{"formula": "tetragonal In₃LiCo₄", "sg": "P4/mmm", "xc": "PET-OMat-S (machine-learned potential)", "lowest optical-branch frequency at the BZ center (negative for an imaginary mode) [cm⁻¹]": 66.65}